DFT results

[HSE06] CsRb2LaF6 (C2/m), (010) surface, 10.5 Å film: theoretical lowest direct bandgap = 6.695 eV
[HISS+SOC] K2CdGeSe4, (100) film, about 8 Å thick (on the ordered crystal's own axes), with Te for the outermost Se: theoretical lowest direct bandgap = 2.419 eV